Task: estimate the PBE0-D3(BJ) result for the gas-phase reaction SnH3(NHMe) → SnH4 + HN=CH2 (remark: not checked against measurements).
Answer: ΔH(298 K) of reaction 101.8 kJ mol⁻¹ and ΔS_rxn at 298 K and 1 bar 126 J/(mol K)

Task: estimate the RPA@PBEsol//r2SCAN+rVV10 result for TiCl4 on F-terminated monoclinic HfO2(-111), 18.3 F per nm² (molecularly adsorbed at 0.76 per nm²) (remark: not checked against measurements; partly dissociated, with a bond stretched by over 18%; the surface is metastable, as it has a lower form; a bond of the surface opens).
Answer: E_slab+ads − E_slab − E_ads,free -0.99 eV

Q: What does r2SCAN give for a Zn atom (bonded to 5 O; 3.05 Å from the defect) at an O vacancy holding one H (charge -1; as H on metal; the missing O was bonded to 2 Ga and 2 Zn; nearest metals Zn at 1.9 Å, Ga at 2.1 Å, Ga at 2.1 Å, Zn at 2.2 Å and Zn at 3.2 Å) in gallium zinc oxide (amorphous, 1 Ga per 1 Zn) (remark: not checked against measurements; a learned potential made the glass; metals trap two of the electrons, and in HSE06 such forms are almost never as stable as charge +1; without the cell's charged background, about 0.2 eV higher per unit of positive charge; with the core hole its sign may differ)?
A: The initial-state contribution to the Zn 1s binding energy shift from the average over Zn atoms in the defect-free film is 0.05 eV and the ΔE_B(Zn 1s, initial state) with respect to the same site in the defect-free cell is 0.10 eV.

Task: estimate the ωB97M-V//ωB97X-D3(BJ) result for the reaction IrCl4(g) + e⁻ → IrCl3⁺(g) + Cl⁻(g) + e⁻ (remark: not checked against measurements; a ground state's spin is unsure).
Answer: reaction threshold energy from thermochemistry at 0 K 8.09 eV

Q: What does PBEsol give for the (31-43) twin boundary in hcp Hf (remark: not checked against measurements; may depend on the cell's size; the boundary is a wide layer)?
A: The work of separation, W_sep is 3.33 J/m².

Q: What does RPBE ΔSCF on r2SCAN+rVV10 geometries give for a C atom (in C8H10O2Ru; bonded to O and Ru; C-O 1.19 Å, C-Ru 1.80 Å) of the adsorbed product of the step Ru(dmbd)(CO)3 → Ru(dmbd)(CO)2* + CO* (dmbd = 2,3-dimethylbutadiene) on clean (100) surface of TiN (surface coverage 0.86 nm⁻²) (remark: its lab check passed, but had no case like this; the product may have lower forms)?
A: The C 1s XPS peak position on a Fermi-referenced binding-energy scale calibrated with one measured line is 286.15 eV.

Q: What does transition-state theory on HSE06-D3(BJ)//r2SCAN+rVV10 give for H2 adsorbed on amorphous TiO2 at 4.1 OH per nm² with surface O-MoO2Cl* formed via O-H* + MoO2Cl2 → O-MoO2Cl* + HCl (1.46 nm² surface unit cell) (remark: not checked against measurements; one patch of a glass that a learned potential made; the precursor's own reaction is doubtful)?
A: The log10(k_des/s⁻¹) for molecular desorption at 150 °C is 12.2, the log10(k_des/s⁻¹) for molecular desorption at 250 °C is 12.2, the log10(k_des/s⁻¹) for molecular desorption at 350 °C is 12.1 and the log10(k_des/s⁻¹) for molecular desorption at 450 °C is 12.1.

Task: estimate the r2SCAN result for rs-AlN with 25 cation% Zn and 12.5 cation% V (stress-free, Al30Zn12V6N48 SQS supercell, one configuration) (remark: the same calculation in HSE06 missed its lab check).
Answer: computed bandgap energy (counting any defect levels) 0.64 eV

Task: estimate the rev-vdW-DF2//r2SCAN+rVV10 result for the reaction O-H* + MoO2Cl2 → O-MoO2Cl* + HCl at a full inhibitor layer of butanal (bound by butanal + H* → C4H9O*; 3.0 per nm²), less one molecule per cell, on hydroxylated (-111) surface of monoclinic ZrO2, with 4.5 bridging OH groups per nm² (1.33 nm² surface unit cell) (remark: not checked against measurements; other bonds change too).
Answer: ΔE_rxn (separated reactants → separated products) -0.57 eV

Q: What does HSE06-D3(BJ)//r2SCAN+rVV10 give for the etch step (*NH)3SiF + HF(g) → (*NH)2SiF2 + *NH2 (HF breaking the Si-N back bond; NH in place of three of the site's O neighbours) on α-cristobalite SiO2(101) with 4.9 single silanols per nm² (1.63 nm² cell) (remark: r2SCAN+rVV10 missed its lab check on barriers)?
A: The energy barrier from the adsorbed state is 1.14 eV, the transition state energy with respect to the separated reactants is 0.51 eV and the activation barrier in the reverse direction is 0.94 eV.

Task: estimate the PBE0-D3(BJ)//ωB97X-D3(BJ) result for gaseous AsS⁻ (triplet, anion of: arsenic monosulfide) (remark: the singlet is spin-contaminated, so the true gap is probably about twice this).
Answer: ΔE(triplet → singlet) excluding zero-point energy 0.22 eV

Q: What does LAK on r2SCAN geometries give for an O atom (bonded to 3 In and 1 Ga; 3.12 Å from the defect) at an O vacancy (charge 0; the missing O was bonded to 3 In and 1 Ga; nearest metals Ga at 1.8 Å, In at 2.0 Å, In at 2.4 Å, In at 2.5 Å and Ga at 3.5 Å) in a-In–Ga–Zn–O with cation ratio In:Ga:Zn = 2:1:2 (remark: such values missed their lab check; a learned potential made the glass)?
A: The ¹⁷O quadrupole coupling C_Q (eQV_zz/h) is -2.35 MHz.

Task: estimate the PBE0-D3(BJ)//ωB97X-D3(BJ) result for the gas-phase dissociative ionization e⁻ + Co(iPr-amd) → Co + iPr-amd⁺ (rearranged) + 2 e⁻ (iPr-amd: N,N'-diisopropylacetamidinato) (remark: not checked against measurements).
Answer: reaction threshold energy from thermochemistry at 0 K 8.57 eV

Q: What does ωB97M-V//ωB97X-D3(BJ) give for dissociative electron capture by gaseous VOBr3 to give VOBr2 + Br⁻ (remark: not checked against measurements; unsure, as CCSD(T) disagrees)?
A: The reaction threshold energy from thermochemistry at 0 K is -0.94 eV.

Q: What does TASK on r2SCAN+rVV10 geometries give for (001)-oriented polar orthorhombic ZrO2 (space group Pca2_1) between short-circuited titanium-terminated TiN(111) electrodes (NaCl-type TiN strained onto a film of 6 cation planes, sharp-interface monodomain model, polarization relative to the cubic CaF₂-type structure) (remark: the same calculation in r2SCAN+rVV10 missed its lab check; the film is so thin that its interfaces distort its middle; includes any change in the interface's bonding)?
A: The electron barrier with polarization pointing away from the electrode minus that with it pointing toward the electrode is 0.39 eV.

Q: What does r2SCAN+rVV10 give for the reaction Si-N + HCl → Si-Cl + H-N of one molecule with one Si-N bond in a-SiOCN containing 11 at.% H (Si40O40N18C10H14 cell) (at one 1.72 Å bond picked as typical, with the attacked Si bonded to 2 O and 2 N, and the leaving N to 3 Si at angles of 122° and 127° to the bond, before the molecule comes) (remark: the glass is a bond-switching model)?
A: The Bader charge on the attacked Si atom is 3.18 e and the leaving N Bader charge is -2.30 e.

Task: estimate the LDA result for wurtzite GaN with Sc on 33.3% of the cation sites, with the dopants confined to every second basal plane (stress-free, Ga32Sc16N48 cell, uniform polarization reversal through the layered hexagonal structure) (remark: the same calculation in r2SCAN+rVV10 missed its lab check; real films switch at far lower fields).
Answer: homogeneous-switching coercive field from the path's steepest slope, forward 22.2 MV/cm and ideal coercive field from the steepest point of the switching energy profile, backward 22.2 MV/cm

Task: estimate the r2SCAN-D4//ωB97X-D3(BJ) (ωB97X-V for some structures) result for the gas-phase oxidative addition MoCp(CO)(NO) + H2O → MoHCp(OH)(CO)(NO) (remark: the same calculation in ωB97M-V missed its lab check on transition metals' reaction enthalpies).
Answer: molar reaction enthalpy Δ_rH at T = 298 K -89.0 kJ mol⁻¹

Q: What does HSE06-D3//r2SCAN+rVV10 give for clean GaN(10-10) with adsorbed MoO2Cl2 (coverage 1.01 per nm², reacted: split into MoO2Cl (on Ga and N) and Cl (on Ga), 1 Mo-Cl bond opened) (remark: not checked against measurements; other products may be lower)?
A: The adsorption energy of the reacted state relative to the gas-phase molecule (negative if exothermic) is -3.87 eV.

Q: What does ωB97X-D3(BJ) give for gaseous Mn(O2CH)2⁻ (septet, anion of: bis(formato)manganese) (remark: a ground state's spin is unsure)?
A: The Mn partial atomic charge (Hirshfeld) is 0.05 e, the Hirshfeld charge on each formato ligand is -0.53 e, the Hirshfeld ρ_s(Mn) is 5.67 and the Hirshfeld spin population on each formato ligand is 0.17.

Q: What does r2SCAN+rVV10 give for the etch step (*Ge)(*Si)(*SiH)SiH + HCl(g) → (*Ge)(*SiH)SiHCl + *SiH (HCl breaking the Si-Si back bond; Ge in place of one of the site's Si neighbours) on Si(100)-(2×1), with one H on each dimer atom (1.18 nm² cell) (remark: not checked against measurements)?
A: The adsorption energy before reaction (negative if bound) is -0.17 eV.

Task: estimate the r2SCAN+rVV10 result for the reaction O-H* + RuO4 → O-RuO3(OH)* on OH-terminated disordered RuO2 layer on Ru(0001) at 3.8 OH/nm², modelling native ruthenium oxide (1.57 nm² surface unit cell) (remark: one patch of a glass that a learned potential made).
Answer: Bader charge of the reacting H atom at the transition state 0.60 e and Bader charge of the reacting Ru atom at the transition state 2.14 e

Task: estimate the transition-state theory on optB88-vdW//r2SCAN+rVV10 result for the reaction Hf(NMe2)4 → Hf(NMe2)3* + NMe2* (Hf(NMe2)4 = tetrakis(dimethylamido)hafnium) at a full inhibitor layer of butyl(dimethylamino)dimethylsilane (bound by SiMe2(nBu)(NMe2) → SiC8H20N* + ½ H2; 1.3 per nm²) on bare copper(111) (1.48 nm² slab cell, gas phase at 10 Pa) (remark: not checked against measurements; an unconfirmed saddle; the inhibitors move aside, over an unknown barrier; the product can fall back, so it assumes a further step that takes 1 s; with estimated vibrations).
Answer: common logarithm of the net per-site reaction rate in s⁻¹ at 150 °C, competition from other reactions ignored -21.3, common logarithm of the net per-site reaction rate in s⁻¹ at 250 °C, competition from other reactions ignored -20.8 and common logarithm of the net per-site reaction rate in s⁻¹ at 350 °C, competition from other reactions ignored -20.4

Task: estimate the LAK on r2SCAN geometries result for an O atom (bonded to 2 In, 1 Ga and 1 Zn; 3.77 Å from the defect) at interstitial H (charge +1; as a hydroxyl; nearest metals In at 2.7 Å, Ga at 2.9 Å, In at 2.9 Å, Ga at 3.2 Å and Ga at 3.3 Å) in amorphous In-Ga-Zn oxide (In:Ga:Zn = 1:2:1) (remark: such values missed their lab check; a learned potential made the glass; includes a lasting rearrangement of the glass).
Answer: ¹⁷O quadrupole coupling C_Q (eQV_zz/h) -0.72 MHz

Q: What does optB88-vdW//rev-vdW-DF2 give for CF3C(O)2CHC(CF3)O* → CHC(CF3)O* + CF3C(O)O* on Ru(0001) (remark: the same calculation in rev-vdW-DF2 missed its lab check)?
A: The activation energy from the adsorbed reactant is 0.47 eV.

Task: estimate the rev-vdW-DF2 result for the reaction CH3CCCCH2* → CH3CCCCH* + H* on Mo(110) (remark: not checked against measurements).
Answer: reaction energy for separately adsorbed reactants and products -0.72 eV

Q: What does HSE06 ΔSCF on r2SCAN geometries give for a chlorine–oxygen defect pair (Cl_{Se}–O_{Se}) in 2H-tungsten diselenide (space group P63/mmc, #194) (2H polytype, at the measured lattice, charge +1, atom: W with 1 O at 2.06 Å, 1 Cl at 2.49 Å and 4 Se at 2.52 Å, 2.1 Å from the defect) (remark: such values missed their lab check, which had only other elements)?
A: The W 4f XPS chemical shift relative to the defect-free host is 0.97 eV.

Task: estimate the optB88-vdW//rev-vdW-DF2 result for COH adsorbed on Si-terminated PtSi(011) (axes b < a < c) (remark: the same calculation in rev-vdW-DF2 missed its lab check; the surface itself rearranges).
Answer: energy of formation from CH4(g), H2O(g) and H2(g) 2.52 eV

Q: What does HSE06 give for S interstitial inside the layer of free-standing monolayer 2H-WS2 (remark: the same atoms are lower as another defect; the spin is unsure; such sites, shapes and spins missed their lab check)?
A: The M_tot (spin only, q = -1) is 3 μ_B.

Q: What does rev-vdW-DF2//r2SCAN+rVV10 give for the reaction PH3(g) → PH2* + H* (dissociative adsorption) at two atoms of one trimer (bare As and bare As) on clean GaAs(111)B-2×2 (1.66 nm² cell) (remark: r2SCAN+rVV10 missed its lab check on barriers)?
A: The energy barrier measured from the adsorbed state is 1.47 eV, the E_TS relative to separated reactants is 1.24 eV, the ΔE‡_rev is 1.22 eV and the effective energy barrier (largest climb from any state to any later state on the path) is 1.47 eV.

Q: What does harmonic transition-state theory on RPBE//rev-vdW-DF2 give for the reaction SiN* → N* + Si* on Al-terminated γ-TiAl(110)?
A: The log10 of the forward rate constant in s⁻¹ at 200 °C is 9.4, the log10 of the forward rate constant in s⁻¹ at 300 °C is 10.0, the log10 of the forward rate constant in s⁻¹ at 400 °C is 10.4 and the lg(k_rev/s⁻¹) at 300 °C, site-normalised, unit coverages is 9.2.

Q: What does HSE06 on r2SCAN geometries give for a Zn atom (bonded to 4 O; 3.95 Å from the defect) at interstitial H (charge -1; as a hydroxyl; nearest metals Zn at 2.2 Å, Zn at 2.4 Å, In at 2.8 Å, Ga at 2.9 Å and Zn at 3.1 Å) in amorphous InGaZnO4 (remark: such values missed their lab check; a learned potential made the glass; metals trap two of the electrons, and in HSE06 such forms are almost never as stable as charge +1; includes a lasting rearrangement of the glass)?
A: The C_Q(⁶⁷Zn) is 31.2 MHz.